Calculated properties

crystal & space group & system & theory & lowest optical phonon at the zone centre (negative if imaginary) [cm⁻¹] \\
\hline
rock-salt zirconium carbide & #225 & -2% uniaxial strain along [111] & HSEsol & 410.2 \\
rubidium gold chloride Rb4AuCl3 & #221 & - & r2SCAN & 24.92 \\